Simulation summary

AlIn3N4 (space group Pm-3m, cubic)
functional: r²SCAN+D3(BJ)
remark: doubtful: the cell and its end members may not have kept one structure
energy of mixing from AlN and InN in the Fm-3m structure: 213.6 meV/atom